{"formula": "CaGe2O5", "sg": "P-1", "xc": "DFT-HSE06", "theoretical smallest direct gap [eV]": 4.611}
{"formula": "Ga2Al4P5As", "sg": "P3m1, #156", "case": "(0001) in-plane biaxial strain of -4.5%", "xc": "DD-RSH-CAM", "theoretical smallest direct gap [eV]": 2.735, "median of the optical transition energies [eV]": 5.741}